## MgSrBa2 (P4mm, no. 99), (110)-oriented surface, d_slab = 6.0 Å
MACE-MPA-0 (machine-learned potential) results
surface energy: 0.30 J/m2

## SnGe2Te3 (Cm), C substituting for Ge (site 4 of 4), 1 in 12
DD-RSH-CAM results
calculated widest gap near the Fermi level: 0.225 eV
calculated gap between filled and empty levels: 0.225 eV

## AlGa3N4 (Fmm2, no. 42), neutral missing nitrogen atom (site 1 of 4), 32 atoms/cell
DFT (LDA) results
remark: doubtful: the moment doesn't fit the electron count, so bands are partly filled on this k-mesh
net spin moment of the cell: 0.564 μB
largest spin moment on one atom: 0.094 μB

## AlY6Te2 (P-62m, no. 189), (10-10)-oriented surface, d_slab = 21.3 Å
DFT (LDA) results
remark: doubtful: it includes the strain energy of another functional's geometry
surface energy: 0.84 J/m2

## BiHgBaRb (F-43m, no. 216), (110)-oriented surface, d_slab = 11.9 Å
DFT-PBEsol results
ionization energy: 2.76 eV

## InGa2P2Sb (Imm2)
HSEsol results
calculated band gap: 0.75 eV

## Rb2PdCl3I (Amm2), neutral Rb vacancy, 28-atom cell
DFT (r2SCAN) results
net spin moment of the cell: 1 μB
largest spin moment on one atom: 0.224 μB

## Sn2Si2Ge3 (Cm), In substituting for Sn (site 2 of 4), 1 in 12
r2SCAN+D3(BJ) results
substitution energy: 0.24 eV

## Ta2NiS6 (C2/m, no. 12)
r2SCAN+rVV10 results
remark: doubtful: it includes the strain energy of another functional's geometry
energy of formation: -1.06 eV/atom

## Al5NiLa3 (P31m, no. 157), silicon-on-aluminum substitution (9-fold site), 1/15 substitution
r2SCAN+rVV10+SOC results
remark: doubtful: it includes the strain energy of another functional's geometry
substitution energy: -0.76 eV

## FeZr3Hf3Se2 (P31m, no. 157)
DFT-PBEsol results
calculated band gap: 0.00 eV

## Ru3NbTaTi (P4mm, no. 99)
PET-MAD-S 1.6 (machine-learned potential) results
remark: without LO-TO splitting
top optical phonon: 237 cm-1

## AgLaSrS2Te (Cmcm, no. 63)
DFT (r2SCAN) results
lattice constant a: 4.217 Å
lattice constant b: 14.43 Å
lattice constant c: 11.62 Å

## Ag3Au2 (Immm, no. 71), (001)-oriented surface, d_slab = 14.3 Å
DFT (r2SCAN) results
density of states within about 0.2 eV of the Fermi level: 0.265 states/eV per atom

## Zr5Si4 (P63/mcm, no. 193)
DFT (r2SCAN) results
density of states within about 0.4 eV of the Fermi level: 0.480 states/eV per atom

## W6Si3C2N (P2, no. 3)
LAK results
remark: doubtful: it includes the strain energy of another functional's geometry
energy of mixing from W2SiN and W2SiC in the Pmm2 structure: -13.76 meV/atom

## Ga2Co3Ge2 (Immm, no. 71), (100)-oriented surface, d_slab = 7.8 Å
optB88-vdW results
remark: doubtful: it includes the strain energy of another functional's geometry
surface energy: 1.05 J/m2

## WLiRbO4 (I-4, no. 82), (100)-oriented surface, d_slab = 11.5 Å
hybrid DFT (HSE06) results
surface energy: 0.23 J/m2

## V3SnO8 (P1), Sb substituting for V (site 3 of 3), 1 in 9
hybrid DFT (HSE06) results
lattice constant a: 3.845 Å
lattice constant b: 6.417 Å
lattice constant c: 6.551 Å
mean distance from the doped site to its 5 nearest neighbours: 1.960 Å
change in volume per atom: 1.616 %

## Pt2TiZrSi2 (Pmc21, no. 26)
DFT-PBEsol results
remark: doubtful: the average over energy may be far from the value at the Fermi level itself, and can even change the other way
density of states within about 0.4 eV of the Fermi level: 0.374 states/eV per atom

## K2NiF4-type C2S (I4/mmm, no. 139), (001)-oriented surface, d_slab = 17.4 Å
DFT (LDA) results
electron affinity: 1.13 eV

## CuNiLi2O4 (P2/m, no. 10)
PBEsol+DMFT results
largest lasting moment of a d shell in the paramagnet: 0.367 μB
largest instantaneous moment of a d shell: 1.211 μB

## CuC2NH2Br (P-1, no. 2), atomically thin sheet, 1 layer thick
HSE06+D3 results
calculated band gap: 1.90 eV

## SnCo8Sc3 (P3m1, no. 156), zinc-on-cobalt substitution (site 1 of 4), 1/24 substitution
DFT (r2SCAN) results
density of states within about 0.4 eV of the Fermi level: 0.818 states/eV per atom
spin polarisation near the Fermi level: -53.14 %
net spin moment of the cell: 31.94 μB
largest spin moment on one atom: 1.820 μB